First-principles data

[Tersoff (force field)] SiC2 [P-3m1], +0.5% biaxial strain in the (0001) plane: strain-induced change in total energy = 11.99 meV per atom, average of the two in-plane principal stresses (tension taken as positive) = 26.75 GPa
[PET-MAD-S 1.6+D3(BJ) (machine-learned potential)] 19H-SiC [P3m1], +3% biaxial strain in the (0001) plane, other dimensions held: strain-induced change in total energy = 30.97 meV per atom, average of the two in-plane principal stresses (tension taken as positive) = 15.24 GPa
[DFT-PBE] Hf2Zr4Ni3Pt3Ge6 [P-4m2], +0.75% shear strain between [100] and [001] (remark: doubtful: it includes the strain energy of another functional's geometry): strain-induced change in total energy = 0.274 meV per atom
[DFT-PBEsol] RbZn4As3 [P4/mmm], +1.6% uniaxial strain along [110], other dimensions held: strain-induced change in total energy = 0.821 meV per atom, σ_uniaxial (tensile > 0) = 1.009 GPa
[DFT-PBE] BaYCu2O5 [P4/mmm], -2.25% biaxial strain in the (001) plane, other dimensions held (remark: doubtful): strain-induced change in total energy = 17.20 meV per atom
[PBEsol+D3] ordered Zn0.25Cd0.75O [P-43m], +0.75% uniaxial strain along [001]: strain-induced change in total energy = 0.014 meV per atom, σ_uniaxial (tensile > 0) = 0.066 GPa
[DFT-PBEsol] Sr4HgCdGe2 [R-3m], -1% biaxial strain in the (11-20) plane: strain-induced change in total energy = 1.595 meV per atom, average of the two in-plane principal stresses (tension taken as positive) = -0.860 GPa
[DFT-PBE] ordered Mg0.5Zn0.5O [P3m1], +1.6% uniaxial strain along [0001]: strain-induced change in total energy = 1.129 meV per atom, σ_uniaxial (tensile > 0) = 2.023 GPa
[DFT-r2SCAN] SnSSe [Cc], -0.8% uniaxial strain along [010]: strain-induced change in total energy = 0.078 meV per atom, σ_uniaxial (tensile > 0) = -0.052 GPa
[r2SCAN+SOC] ZnHgTe2 [R3m], +2% biaxial strain in the (0001) plane: strain-induced change in total energy = 6.372 meV per atom, average of the two in-plane principal stresses (tension taken as positive) = 1.563 GPa
[DFT-r2SCAN] Cu4In3Sn [Pmm2], +2.4% uniaxial strain along [001] (remark: doubtful): strain-induced change in total energy = 3.241 meV per atom
[PBE+D3(BJ)] TaMo3S8 [Imm2], +0.5% uniaxial strain along [001]: strain-induced change in total energy = 0.233 meV per atom, σ_uniaxial (tensile > 0) = 1.018 GPa
[GFN1-xTB (tight binding)] alpha-PbO2-type TiO2, -0.5% biaxial strain in the (010) plane: strain-induced change in total energy = 0.402 meV per atom, average of the two in-plane principal stresses (tension taken as positive) = -1.427 GPa
[PET-MAD-S 1.6+D3(BJ) (machine-learned potential)] Bi2Sb4Te9, sheet, +2% biaxial strain in its plane: strain-induced change in total energy = 5.012 meV per atom, mean in-plane stress (σ_xx + σ_yy)/2 (negative in compression) = 1.242 N/m
[MACE-MPA-0 (machine-learned potential)] Cs6NiCdO2 [P-6m2], -0.5% biaxial strain in the (10-10) plane: strain-induced change in total energy = 0.077 meV per atom, average of the two in-plane principal stresses (tension taken as positive) = -0.049 GPa
[MACE-MPA-0 (machine-learned potential)] Sn2PbSi [Pmm2], +0.75% biaxial strain in the (001) plane: strain-induced change in total energy = 0.390 meV per atom, average of the two in-plane principal stresses (tension taken as positive) = 0.253 GPa
[PBE+D3(BJ)] stannite-type Cu2CdSnSe4, -2.4% biaxial strain in the (001) plane: strain-induced change in total energy = 5.458 meV per atom, average of the two in-plane principal stresses (tension taken as positive) = -1.495 GPa
[DFT-PBEsol] Au6CdZrSe6 [R3], -0.75% biaxial strain in the (0001) plane: strain-induced change in total energy = 0.363 meV per atom, average of the two in-plane principal stresses (tension taken as positive) = -0.237 GPa
[MACE-MPA-0 (machine-learned potential)] SiO2 [Pccn], +1.6% biaxial strain in the (100) plane: strain-induced change in total energy = 4.512 meV per atom, average of the two in-plane principal stresses (tension taken as positive) = 3.236 GPa
[DFT-PBE] ordered In0.4Ga0.6As [Imm2], -1.6% biaxial strain in the (001) plane: strain-induced change in total energy = 3.947 meV per atom, average of the two in-plane principal stresses (tension taken as positive) = -1.492 GPa
[DFT-PBE] tetragonal HfO2, +3% biaxial strain in the (110) plane: strain-induced change in total energy = 21.29 meV per atom, average of the two in-plane principal stresses (tension taken as positive) = 9.699 GPa
[PBE+D3(BJ)] SnSe2 [Ibam], +1.5% uniaxial strain along [100], other dimensions held: strain-induced change in total energy = 0.317 meV per atom, σ_uniaxial (tensile > 0) = 0.240 GPa
[PBE+D3(BJ)] InGa3TeSe3 [P3m1], +1.2% shear strain between [1-100] and [11-20]: strain-induced change in total energy = 0.338 meV per atom, shear stress = 0.336 GPa
[PET-OMat-S (machine-learned potential)] Ba2CrMnO6 [P-3m1], +2% biaxial strain in the (0001) plane, other dimensions held: strain-induced change in total energy = 6.576 meV per atom, average of the two in-plane principal stresses (tension taken as positive) = 3.507 GPa